Q: What does DFT-r2SCAN give for the GaN(10-10)–Ta3B4 interface?
A: The specific interfacial energy is 2.00 J m-2.

Task: estimate the DFT-r2SCAN result for the Si(001)–GdSi interface, with H segregation.
Answer: specific interfacial energy 0.66 J m-2

Q: What does DFT-r2SCAN give for Ti3Rh5 on Ge(110)?
A: The specific interfacial energy is 0.49 J m-2.

Q: What does DFT-r2SCAN give for Ti2N on AlN(000-1)?
A: The specific interfacial energy is 1.11 J m-2.

Q: What does DFT-r2SCAN give for the 3C-SiC(110)–ErS interface?
A: The specific interfacial energy is 2.03 J m-2.

Task: estimate the DFT-r2SCAN result for the SiGe(001)–VNi2 interface.
Answer: specific interfacial energy 0.21 J m-2

Task: estimate the DFT-r2SCAN result for the BP(110)–Sm interface.
Answer: specific interfacial energy -0.54 J m-2

Task: estimate the DFT-r2SCAN result for the Ge(111)–ScCu interface.
Answer: specific interfacial energy -0.99 J m-2

Q: What does DFT-r2SCAN give for the InAs(110)–Cu interface?
A: The specific interfacial energy is 1.02 J m-2.

Q: What does DFT-r2SCAN give for Pd3B on ZnO(10-10)?
A: The specific interfacial energy is 1.18 J m-2.

Task: estimate the DFT-r2SCAN result for the GaN(0001)–RuZn3 interface.
Answer: specific interfacial energy 1.19 J m-2

Q: What does DFT-r2SCAN give for the InAs(110)–Sm interface?
A: The specific interfacial energy is -2.43 J m-2.